Relaxed structures from a DFT study of atomic I adsorbed on Si-terminated CoSi2(111) precovered with 0.7 iPr-dad per nm²

They can include metastable forms and reference structures, such as a clean host or a free molecule. Learned potentials proposed many of the starting structures, and made any amorphous part.

A slab (C8Co48H16IN2Si96), relaxed in rev-vdW-DF2 with the first 72 atoms held:
171
Lattice="13.1029 0 0 -6.5515 11.3475 0 0 0 27.5" pbc="T T F"
Si 4.368 0 6
Si 10.919 0 6
Si 1.092 1.891 6
Si 7.643 1.891 6
Si -2.184 3.783 6
Si 4.368 3.783 6
Si 1.092 5.674 6
Si 7.643 5.674 6
Si -2.184 7.565 6
Si 4.368 7.565 6
Si -5.46 9.456 6
Si 1.092 9.456 6
Co 2.184 0 6.772
Co 8.735 0 6.772
Co -1.092 1.891 6.772
Co 5.46 1.891 6.772
Co 2.184 3.783 6.772
Co 8.735 3.783 6.772
Co -1.092 5.674 6.772
Co 5.459 5.674 6.772
Co -4.368 7.565 6.772
Co 2.184 7.565 6.772
Co -1.092 9.456 6.772
Co 5.459 9.456 6.772
Si 0 0 7.544
Si 6.551 0 7.544
Si 3.276 1.891 7.544
Si 9.827 1.891 7.544
Si 0 3.783 7.544
Si 6.551 3.783 7.544
Si -3.276 5.674 7.544
Si 3.276 5.674 7.544
Si 0 7.565 7.544
Si 6.551 7.565 7.544
Si -3.276 9.456 7.544
Si 3.276 9.456 7.544
Si 2.184 0 9.088
Si 8.735 0 9.088
Si -1.092 1.891 9.088
Si 5.46 1.891 9.088
Si 2.184 3.783 9.088
Si 8.735 3.783 9.088
Si -1.092 5.674 9.088
Si 5.459 5.674 9.088
Si -4.368 7.565 9.088
Si 2.184 7.565 9.088
Si -1.092 9.456 9.088
Si 5.459 9.456 9.088
Co 0 0 9.861
Co 6.551 0 9.861
Co 3.276 1.891 9.861
Co 9.827 1.891 9.861
Co 0 3.783 9.861
Co 6.551 3.783 9.861
Co -3.276 5.674 9.861
Co 3.276 5.674 9.861
Co 0 7.565 9.861
Co 6.551 7.565 9.861
Co -3.276 9.456 9.861
Co 3.276 9.456 9.861
Si 4.368 0 10.633
Si 10.919 0 10.633
Si 1.092 1.891 10.633
Si 7.643 1.891 10.633
Si -2.184 3.783 10.633
Si 4.368 3.783 10.633
Si 1.092 5.674 10.633
Si 7.643 5.674 10.633
Si -2.184 7.565 10.633
Si 4.368 7.565 10.633
Si -5.46 9.456 10.633
Si 1.092 9.456 10.633
Si 0.003 0.018 12.189
Si 6.534 0.001 12.185
Si 3.268 1.892 12.178
Si 9.822 1.896 12.178
Si 0.017 3.772 12.185
Si 6.543 3.777 12.188
Si -3.277 5.677 12.177
Si 3.277 5.666 12.18
Si 0.018 7.557 12.187
Si 6.568 7.585 12.181
Si -3.281 9.451 12.18
Si 3.273 9.458 12.178
Co 10.905 0.004 12.94
Co 7.647 1.882 12.945
Co -2.18 3.789 12.913
Co 7.643 5.678 12.928
Co -2.177 7.561 12.921
Co 4.375 7.563 12.906
Co 1.097 9.469 12.947
Co -2.217 11.342 12.94
Co 1.113 1.896 12.999
Co 4.346 3.777 12.955
Co 1.109 5.653 12.957
Co -5.447 9.483 12.963
Si -1.096 1.896 13.688
Si 5.453 1.884 13.694
Si 8.734 3.783 13.701
Si -1.083 5.671 13.702
Si 5.462 5.672 13.698
Si -4.363 7.569 13.71
Si 2.192 7.565 13.698
Si -1.091 9.45 13.693
Si 5.461 9.463 13.687
Si 2.177 0.007 13.806
Si 8.728 0.003 13.753
Si 2.188 3.784 13.807
Si 10.867 0.001 15.24
Si -2.186 3.809 15.204
Si 7.653 5.679 15.234
Si -2.177 7.558 15.221
Si 4.383 7.561 15.194
Si -2.216 11.319 15.229
Si 1.12 1.897 15.311
Si 7.656 1.882 15.256
Si 4.367 3.77 15.262
Si 1.107 5.658 15.27
Si -5.452 9.471 15.275
Si 1.1 9.477 15.254
Co -1.084 1.886 15.97
Co 5.468 1.879 15.984
Co 8.742 3.789 16.009
Co -1.092 5.686 16.012
Co 5.462 5.665 16.001
Co -4.365 7.564 16.013
Co 2.175 7.578 15.996
Co -1.077 9.454 15.993
Co 5.459 9.453 15.982
Co 8.738 0.006 16.117
Co 2.205 0.019 16.226
Co 2.2 3.802 16.209
Si 6.57 3.781 16.648
Si 3.308 5.772 16.645
Si 6.47 0.002 16.679
Si 3.388 1.845 16.736
Si 9.886 1.97 16.655
Si -0.078 3.801 16.655
Si -3.27 5.678 16.709
Si -0.002 7.571 16.686
Si 6.542 7.55 16.669
Si -3.212 9.396 16.653
Si 3.328 9.385 16.653
Si 6.461 11.33 16.665
N 1.073 0.093 18.075
N 2.755 2.803 18.135
H 4.529 3.88 18.342
H -5.312 9.378 18.342
C 0.874 1.301 18.816
C 1.59 2.436 18.84
I 1.817 11.326 18.771
C 3.768 3.477 19.029
C -5.379 10.254 19.007
H 2.535 5.282 19.217
H -3.218 10.484 19.218
H 4.9 1.643 19.344
H 5.56 10.119 19.274
H -0.021 1.302 19.446
H 1.201 3.222 19.494
C 3.187 4.64 19.831
C -4.111 10.341 19.847
C 4.434 2.445 19.936
C 6.479 10.079 19.878
H 4.017 5.263 20.195
H 6.52 9.087 20.354
H -3.979 9.409 20.418
H 5.223 2.929 20.531
H 3.704 1.998 20.63
H -4.168 11.178 20.56
H 2.618 4.299 20.708
H 6.419 10.828 20.681

A slab (C8Co48H16IN2Si96), relaxed in rev-vdW-DF2 with the first 72 atoms held:
171
Lattice="13.1029 0 0 -6.5515 11.3475 0 0 0 27.5" pbc="T T F"
Si 4.368 0 6
Si 10.919 0 6
Si 1.092 1.891 6
Si 7.643 1.891 6
Si -2.184 3.783 6
Si 4.368 3.783 6
Si 1.092 5.674 6
Si 7.643 5.674 6
Si -2.184 7.565 6
Si 4.368 7.565 6
Si -5.46 9.456 6
Si 1.092 9.456 6
Co 2.184 0 6.772
Co 8.735 0 6.772
Co -1.092 1.891 6.772
Co 5.46 1.891 6.772
Co 2.184 3.783 6.772
Co 8.735 3.783 6.772
Co -1.092 5.674 6.772
Co 5.459 5.674 6.772
Co -4.368 7.565 6.772
Co 2.184 7.565 6.772
Co -1.092 9.456 6.772
Co 5.459 9.456 6.772
Si 0 0 7.544
Si 6.551 0 7.544
Si 3.276 1.891 7.544
Si 9.827 1.891 7.544
Si 0 3.783 7.544
Si 6.551 3.783 7.544
Si -3.276 5.674 7.544
Si 3.276 5.674 7.544
Si 0 7.565 7.544
Si 6.551 7.565 7.544
Si -3.276 9.456 7.544
Si 3.276 9.456 7.544
Si 2.184 0 9.088
Si 8.735 0 9.088
Si -1.092 1.891 9.088
Si 5.46 1.891 9.088
Si 2.184 3.783 9.088
Si 8.735 3.783 9.088
Si -1.092 5.674 9.088
Si 5.459 5.674 9.088
Si -4.368 7.565 9.088
Si 2.184 7.565 9.088
Si -1.092 9.456 9.088
Si 5.459 9.456 9.088
Co 0 0 9.861
Co 6.551 0 9.861
Co 3.276 1.891 9.861
Co 9.827 1.891 9.861
Co 0 3.783 9.861
Co 6.551 3.783 9.861
Co -3.276 5.674 9.861
Co 3.276 5.674 9.861
Co 0 7.565 9.861
Co 6.551 7.565 9.861
Co -3.276 9.456 9.861
Co 3.276 9.456 9.861
Si 4.368 0 10.633
Si 10.919 0 10.633
Si 1.092 1.891 10.633
Si 7.643 1.891 10.633
Si -2.184 3.783 10.633
Si 4.368 3.783 10.633
Si 1.092 5.674 10.633
Si 7.643 5.674 10.633
Si -2.184 7.565 10.633
Si 4.368 7.565 10.633
Si -5.46 9.456 10.633
Si 1.092 9.456 10.633
Si -0.001 0.022 12.185
Si 6.556 -0.001 12.178
Si 3.278 1.913 12.182
Si 9.827 1.889 12.18
Si -0.001 3.783 12.178
Si 6.538 3.776 12.19
Si 3.278 5.663 12.177
Si 9.807 5.681 12.184
Si 0.018 7.561 12.187
Si 6.552 7.56 12.18
Si 3.287 9.446 12.185
Si -3.277 9.455 12.175
Co 4.364 0.002 12.912
Co 7.651 1.88 12.943
Co 10.912 3.788 12.916
Co 1.103 5.649 12.948
Co 4.381 7.538 12.946
Co -2.177 7.569 12.925
Co -5.462 9.46 12.911
Co 1.104 9.469 12.947
Co 10.911 0.003 12.953
Co 1.101 1.919 12.963
Co 4.359 3.8 13.002
Co 7.617 5.67 12.957
Si 2.18 0.008 13.684
Si -1.095 1.9 13.707
Si 5.458 1.885 13.688
Si 8.727 3.78 13.705
Si -1.095 5.676 13.692
Si -4.369 7.569 13.699
Si 2.189 7.56 13.688
Si -1.085 9.456 13.7
Si 5.462 9.456 13.693
Si 8.738 0 13.758
Si 2.185 3.788 13.813
Si 5.463 5.666 13.801
Si 7.655 1.876 15.248
Si -2.192 3.81 15.205
Si 4.378 7.526 15.24
Si -2.18 7.58 15.231
Si -5.447 9.458 15.209
Si -2.189 11.308 15.194
Si 10.912 0.001 15.261
Si 1.103 1.903 15.274
Si 4.344 3.807 15.312
Si 1.067 5.659 15.251
Si 7.623 5.687 15.27
Si 1.091 9.469 15.256
Co -1.093 1.894 16.006
Co 5.439 1.894 15.972
Co 8.736 3.796 16.014
Co -1.108 5.692 15.996
Co -4.348 7.567 16.001
Co 2.178 7.567 15.976
Co 5.454 9.441 15.988
Co -1.086 9.454 16.014
Co -4.371 11.337 15.981
Co 8.726 0.02 16.122
Co 2.18 3.81 16.231
Co 5.467 5.689 16.212
Si 6.463 0.018 16.646
Si 6.594 3.724 16.642
Si 6.624 7.638 16.65
Si 3.301 9.402 16.625
Si 3.299 1.796 16.67
Si 9.867 1.975 16.659
Si -0.091 3.812 16.652
Si -3.268 5.681 16.702
Si 3.177 5.745 16.736
Si 0.002 7.567 16.682
Si -3.279 9.462 16.694
Si 6.551 11.327 16.652
N 2.808 2.867 18.077
N 4.329 5.673 18.131
H 0.939 1.978 18.341
H 4.363 7.747 18.357
C 3.956 3.294 18.817
C 4.59 4.477 18.834
I 2.463 10.907 18.761
C 1.731 2.357 19.008
C 4.402 6.88 19.035
H 0.851 4.343 19.224
H 6.583 6.727 19.214
H 2.691 0.412 19.268
H 4.403 2.519 19.446
H 2.249 6.938 19.361
H 5.467 4.53 19.485
C 5.702 6.961 19.833
C 2.2 1.188 19.876
C 1.171 3.496 19.851
C 3.179 6.919 19.949
H 5.822 7.99 20.204
H 1.321 0.729 20.352
H 0.297 3.142 20.418
H 1.924 3.861 20.566
H 3.161 6.044 20.618
H 3.208 7.827 20.57
H 2.882 1.507 20.678
H 5.698 6.291 20.706

A slab (C8Co48H16N2Si96), relaxed in rev-vdW-DF2 with the first 72 atoms held:
170
Lattice="13.1029 0 0 -6.5515 11.3475 0 0 0 27.5" pbc="T T F"
Si 4.368 0 6
Si 10.919 0 6
Si 1.092 1.891 6
Si 7.643 1.891 6
Si -2.184 3.783 6
Si 4.368 3.783 6
Si 1.092 5.674 6
Si 7.643 5.674 6
Si -2.184 7.565 6
Si 4.368 7.565 6
Si -5.46 9.456 6
Si 1.092 9.456 6
Co 2.184 0 6.772
Co 8.735 0 6.772
Co -1.092 1.891 6.772
Co 5.46 1.891 6.772
Co 2.184 3.783 6.772
Co 8.735 3.783 6.772
Co -1.092 5.674 6.772
Co 5.459 5.674 6.772
Co -4.368 7.565 6.772
Co 2.184 7.565 6.772
Co -1.092 9.456 6.772
Co 5.459 9.456 6.772
Si 0 0 7.544
Si 6.551 0 7.544
Si 3.276 1.891 7.544
Si 9.827 1.891 7.544
Si 0 3.783 7.544
Si 6.551 3.783 7.544
Si -3.276 5.674 7.544
Si 3.276 5.674 7.544
Si 0 7.565 7.544
Si 6.551 7.565 7.544
Si -3.276 9.456 7.544
Si 3.276 9.456 7.544
Si 2.184 0 9.088
Si 8.735 0 9.088
Si -1.092 1.891 9.088
Si 5.46 1.891 9.088
Si 2.184 3.783 9.088
Si 8.735 3.783 9.088
Si -1.092 5.674 9.088
Si 5.459 5.674 9.088
Si -4.368 7.565 9.088
Si 2.184 7.565 9.088
Si -1.092 9.456 9.088
Si 5.459 9.456 9.088
Co 0 0 9.861
Co 6.551 0 9.861
Co 3.276 1.891 9.861
Co 9.827 1.891 9.861
Co 0 3.783 9.861
Co 6.551 3.783 9.861
Co -3.276 5.674 9.861
Co 3.276 5.674 9.861
Co 0 7.565 9.861
Co 6.551 7.565 9.861
Co -3.276 9.456 9.861
Co 3.276 9.456 9.861
Si 4.368 0 10.633
Si 10.919 0 10.633
Si 1.092 1.891 10.633
Si 7.643 1.891 10.633
Si -2.184 3.783 10.633
Si 4.368 3.783 10.633
Si 1.092 5.674 10.633
Si 7.643 5.674 10.633
Si -2.184 7.565 10.633
Si 4.368 7.565 10.633
Si -5.46 9.456 10.633
Si 1.092 9.456 10.633
Si 0.015 0.015 12.185
Si 6.532 -0.001 12.186
Si 3.269 1.889 12.18
Si 9.823 1.892 12.178
Si 0.014 3.765 12.188
Si 6.536 3.785 12.187
Si 3.275 5.667 12.183
Si 9.823 5.671 12.18
Si 0.011 7.545 12.187
Si 6.564 7.586 12.184
Si -3.278 9.452 12.182
Si 3.273 9.456 12.178
Co 10.92 0.001 12.922
Co 7.639 1.891 12.925
Co -2.184 3.781 12.921
Co 7.639 5.68 12.931
Co -2.181 7.556 12.923
Co 4.37 7.564 12.915
Co 1.088 9.457 12.928
Co 1.117 1.892 13.004
Co 4.343 3.779 12.959
Co 1.106 5.647 12.958
Co -5.443 9.482 12.967
Co -2.213 11.342 12.954
Si 8.727 0.002 13.704
Si 5.452 1.888 13.699
Si 12.01 1.889 13.69
Si 8.73 3.782 13.704
Si -1.089 5.661 13.705
Si 5.457 5.678 13.704
Si -4.364 7.567 13.711
Si 2.186 7.561 13.701
Si -1.095 9.444 13.696
Si 5.463 9.463 13.69
Si 2.187 0.005 13.821
Si 2.186 3.782 13.812
Si 7.654 1.89 15.236
Si 10.901 3.785 15.225
Si 7.647 5.675 15.239
Si -2.176 7.55 15.226
Si 4.365 7.58 15.216
Si 1.098 9.466 15.237
Si 4.318 11.346 15.217
Si 1.114 1.891 15.317
Si 4.369 3.773 15.268
Si 1.103 5.657 15.274
Si -5.458 9.472 15.28
Si -2.183 11.316 15.259
Co 8.725 0.004 16.018
Co 5.472 1.881 15.99
Co 12.008 1.878 15.971
Co 8.739 3.784 16.012
Co -1.097 5.676 16.008
Co 5.456 5.67 16.001
Co 2.172 7.578 16
Co 8.735 7.563 16.012
Co -1.074 9.442 15.995
Co 5.448 9.456 15.982
Co 2.207 0.015 16.233
Co 2.197 3.799 16.207
Si 3.302 5.77 16.646
Si 3.386 1.845 16.735
Si 9.835 1.895 16.692
Si -0.081 3.791 16.654
Si 6.57 3.78 16.66
Si -3.274 5.674 16.706
Si -0.003 7.565 16.697
Si 6.536 7.557 16.666
Si -3.212 9.392 16.65
Si 3.277 9.455 16.693
Si -0.001 11.346 16.696
Si 6.454 11.327 16.669
N 1.075 0.087 18.076
N 2.757 2.797 18.14
H 4.528 3.88 18.346
H -5.312 9.372 18.341
C 0.877 1.294 18.819
C 1.593 2.429 18.844
C 3.767 3.475 19.033
C -5.381 10.247 19.007
H 2.529 5.276 19.218
H -3.221 10.476 19.226
H 5.558 10.106 19.264
H 4.902 1.644 19.352
H -0.017 1.296 19.45
H 1.205 3.214 19.499
C 3.184 4.638 19.833
C 4.434 2.446 19.943
C 6.474 10.069 19.874
C -4.116 10.331 19.853
H 4.012 5.264 20.195
H 6.516 9.077 20.35
H -3.987 9.398 20.42
H 5.222 2.934 20.537
H 3.705 2 20.636
H -4.176 11.167 20.567
H 2.616 4.297 20.712
H 6.408 10.818 20.676
